First-principles data

PBE predicts that tetragonal Al2 Ca1 Mg2 N4 [P4/m] has a total magnetic moment per atom of 0.00 μB/atom.

r2SCAN+U predicts that triclinic Fe2 Mn1 Na3 O6 [P$\bar{1}$] has a total magnetic moment per atom of 0.50 μB/atom.